First-principles data

## gas-phase reaction Mo(MeCp)(CO)(NO) + B(OH)(OSiH3)2 → MoH(OB(OSiH3)2)(MeCp)(CO)(NO), second reactant: a molecular model of boron's hydroxyl; surface modeled: silica
PW6B95-D3(BJ)//ωB97X-D3(BJ) results
remark: not checked against measurements
enthalpy change from reactants to products at 298 K: -108.6 kJ/mol

## gaseous SnMe(NH2)3⁺, doublet, cation of: triamido(methyl)tin
ωB97X-D3(BJ) results
charge on the Sn atom from Hirshfeld population analysis (HPA): 0.79 e
q_Hirshfeld(CH₃): 0.06 e
algebraically smallest sum of Hirshfeld atomic charges over one amido ligand: -0.06 e
highest net Hirshfeld charge of any amide (NH2) ligand: 0.14 e
integrated spin density on the Sn atom (Hirshfeld partitioning): 0.01
Hirshfeld spin population on the methyl ligand: 0.00

## H-transfer step from adsorbed RuH2(PF3)2 to the Ru(0001) surface, RuH2(PF3)2* → RuH(PF3)2* + H*
r2SCAN+rVV10//rev-vdW-DF2 results
remark: the same calculation in rev-vdW-DF2 missed its lab check; a ligand is bound by another atom than usual
transition-state energy relative to the adsorbed reactant: 0.16 eV

## gas-phase reaction [Be(NH2)2]2 → 2 Be(NH2)2
a collision-limit estimate on ωB97M(2)//PBE0-D3(BJ) results
remark: not checked against measurements
maximum possible log10 k∞ at 200 °C, k∞ in s⁻¹: -3.7
maximum possible log10 k∞ at 300 °C, k∞ in s⁻¹: 0.2
maximum possible log10 k∞ at 400 °C, k∞ in s⁻¹: 2.9

## reaction AlCpI* → AlI* + (Cp)* on Al-terminated Al3Ta(110)
r2SCAN+rVV10//rev-vdW-DF2 results
remark: this method puts whole depositions too far uphill; the surface itself rearranges
reaction energy for separately adsorbed reactants and products: 0.54 eV

## N adlayer on the Si-terminated NbSi2(10-12) surface, supercell area of 1.53 nm²
optB88-vdW//rev-vdW-DF2 results
remark: not checked against measurements; the surface itself rearranges; lies above a mixture of thinner and denser layers in rev-vdW-DF2
mean energy of formation per adsorbate from N2(g) at 7.8 per nm²: -0.97 eV
mean energy of formation per adsorbate from N2(g) at 9.8 per nm²: -0.93 eV

## the gas-phase reaction ZrI4 → ZrI3 + I
optB88-vdW//PBE0-D3(BJ) results
remark: not checked against measurements
molar enthalpy of reaction at 298 K: 337.0 kJ/mol

## dissociative electron attachment to gas-phase RhCl2 yielding RhCl⁻ + Cl
ωB97M-V//ωB97X-D3(BJ) results
remark: not checked against measurements; spin-contaminated
0 K thermochemical threshold energy: 1.55 eV

## aqueous-phase F⁻ attack that cleaves the Si–N bond of the SiN_x model cluster Si(NH2)(OH)2-NHSiH3, 1 M etchant, 3 more waters treated explicitly, associative channel, distinct from the lowest-lying path found
DLPNO-CCSD(T)/CBS//B3LYP-D4 plus ωB97M-V/SMD solvation results
remark: this method missed its lab check; ωB97M-V's Si-N barriers are far below those from measured etch rates
maximum Gibbs energy rise from the reactants or any minimum to a later transition state at 25 °C: 76.5 kJ/mol

## vitreous InGaZnO4, reaction Ga-O + HF → Ga-F + H-O of one molecule with one Ga-O bond, reaction product for a single bond of length 1.84 Å selected for low TS energy, target Ga bound to 4 O, departing O bound to 3 Ga at 114° and 152° from the bond
r2SCAN+rVV10 results
remark: a learned potential made the glass; other bonds change too; the molecule falls apart with no barrier; the attacked bond doesn't fully break
Ga–O distance (attacked atom to leaving atom): 1.89 Å
distance between the attacked Ga and the F of the molecule: 2.25 Å
distance between the F of the molecule and the transferred H: 2.57 Å
distance d(O–H) between the leaving and transferred atoms: 0.99 Å

## gas-phase dissociative electron attachment e⁻ + Rh(MeCp) → Rh + MeCp⁻
PBE0-D3(BJ)//ωB97X-D3(BJ) results
remark: not checked against measurements; a ground state's spin is unsure; an atom's spin-orbit lowering may be too small
0 K thermochemical threshold energy: 1.43 eV

## isolated system of one neutral ruthenium atom and one neutral mercury atom, state: lowest found, energy reference: free atoms
scalar-relativistic LDA results
remark: not checked against measurements
pair potential V(r) at r = 2.6 Å: -0.833 eV

## cubic gallium(III) phosphide [F-43m], N substituting for P at the (110) antiphase boundary, after lateral translation from the ideal structure, q = 0, ΔE = E(defect at fault) − E(defect in bulk)
HSE06 on r2SCAN geometries (VASP) results
remark: not checked against measurements; the reference site may not be converged
E_site at d = 1.0 Å from the fault center (neighbors: 1 P, 3 Ga): 0.253 eV
relative energy of the site adjacent to 4 gallium atoms at a distance of 2.9 Å from the middle of the fault: -0.217 eV

## gas-phase negative ion formation via e⁻ + ZrF4(OH2) → ZrF3(OH2) + F⁻
B2GP-PLYP-D3(BJ)//ωB97X-D3(BJ) results
remark: not checked against measurements
0 K thermochemical threshold energy: 3.38 eV

## α-aluminium oxide [R-3c], Se_O, spin state with total moment 0 μB for defect charge +2 and 1 μB for defect charge +1
DD-r2SCAN results
remark: one charge is never the lowest (negative U); a lower electronic state was found; one vibration describes it poorly; other motions may carry the capture; such barriers missed their lab check, and real ones can be far lower
Marcus-theory energy barrier to hole capture, initial charge +1: 0.04 eV

## the gas-phase reaction Zn(C2H5)(dmap) → Zn(C2H5) + dmap, dmap: 1-dimethylamino-2-propoxide
r2SCAN+rVV10//PBE0-D3(BJ) results
remark: not checked against measurements
molar enthalpy of reaction at 298 K: 371.2 kJ/mol

## NH2-terminated α-cristobalite SiO2(101) (4.9 NH2/nm²), band of the skeletal bend at N bonded to two C and Hf (mixed with the skeletal bend at Hf bonded to five N; the lower in wavenumber of 2 such; one mode per cell) at the reacting site after the step N-H* + Hf(NEtMe)4 → N-Hf(NEtMe)3* + HNEtMe, 1.6 nm² surface cell
DFT (PBEsol) results
remark: not checked against measurements; one of several forms of this termination; the product may have lower forms; less sure, as it couples to atoms that were held; rough, from few k-points
I_IR per cell (in-plane, x + y): 43 km/mol

## wurtzite ZnO [P63mc], Mg on Zn's site, neutral, 1e20 defects/cm³
HSE06 (partly with r2SCAN force constants) + T-matrix and Boltzmann transport results
remark: the same calculation in r2SCAN missed its lab check
κ_L (⊥ c, 300 K): 48.5 W/mK
lattice thermal conductivity along the c axis at 300 K: 50.3 W/mK

## the Al vacancy on Al-terminated D513 Cu2Al3(0001), ideal cut
DFT (PBEsol) results
remark: the same calculation in r2SCAN missed its lab check on pure metals' adatoms; another, rearranged cut of this plane is lower; this ideal face wouldn't be stable in equilibrium
migration barrier: 0.57 eV
Arrhenius activation energy for diffusion (formation + migration), stoichiometric material at 300 °C: 1.98 eV

## amorphous Si3N4 with 4.3 NH2 and 4.3 NH per nm², reaction N-H* + ZrCl4 → N-ZrCl3* + HCl, 1.16 nm² cell
r2SCAN+rVV10 results
remark: its edge-sharing tetrahedra may be unusually reactive; one patch of a glass that a learned potential made; the slab has a lower form
bond distance of the new Zr-N bond in the final state: 2.06 Å

## wurtzite CoO(0001) with 5.7 bridging OH per nm² (a model of cobalt's native oxide), carrying the product of MoCl5 → MoCl4* + Cl*, reaction MoCl4* + H2 → MoHCl3* + HCl, 1.40 nm² supercell, gas pressure 10 Pa
transition-state theory on r2SCAN+rVV10 results
remark: not checked against measurements; a lower path may exist; a spin crossing wasn't calculated; the precursor's own reaction is doubtful
Arrhenius E_a of the reaction from the adsorbed state at 250 °C: 1.06 eV
log10 of the pre-exponential factor for the reaction from the adsorbed state in s⁻¹ at 250 °C: 12.7
log10(k/s⁻¹) from the adsorbed state at 250 °C: 2.5
base-10 logarithm of the reactive sticking coefficient, 250 °C: -12.3

## c-indium sesquioxide, O_i-O_i complex, q = -2
DFT (r2SCAN) results
remark: such values missed their lab check
O 1s binding energy shift relative to defect-free bulk in the initial-state approximation (single atom 1.5 Å from the defect centre): -0.85 eV
O 1s binding energy shift relative to defect-free bulk in the initial-state approximation (single atom 1.8 Å from the defect centre): 0.97 eV
O 1s binding energy shift relative to defect-free bulk in the initial-state approximation (single atom 2.2 Å from the defect centre): -1.06 eV
initial-state O 1s BE shift vs. pristine bulk (one atom at 2.4 Å from the defect center, lower-valued of 2 distinct environments there): -2.08 eV
O 1s BE shift vs. defect-free bulk in the initial-state approximation (single atom 2.4 Å from the defect centre, higher-valued of 2 environments at this distance): 0.54 eV
O 1s binding energy shift relative to defect-free bulk in the initial-state approximation (single atom 3.3 Å from the defect centre): -1.24 eV

## gas-phase dissociative electron attachment e⁻ + HCOOMe → CH2OCHO⁻ + H, parent molecule: methyl formate
ωB97M-V//ωB97X-D3(BJ) results
remark: not checked against measurements
0 K thermochemical threshold energy: 3.40 eV

## monoclinic HZO [Pc], V_O-Al_Hf complex, polar orthorhombic phase, Hf and Zr in alternate (001) planes, charge 0, spin 1/2, on the O site with 2 Hf and 2 Zr at a mean 2.19 Å, about C1 symmetry, nucleus: Hf with 6 O at 2.03 to 2.21 Å, with the most spin
hybrid DFT (HSE06) results
remark: hardly checked against measurements for such a metal; the isotropic part lacks core polarization
A_iso(¹⁷⁷Hf): 125 MHz
¹⁷⁷Hf dipolar HFC A_dip (A∥ = A_iso + 2A_dip): 10.4 MHz